First-principles data

## SbInSeTe₂, two-dimensional (2D) nanosheet, on the lattice of SbBiSeTe2
DFT (r2SCAN) results
remark: doubtful
ionization potential (IP): 5.20 eV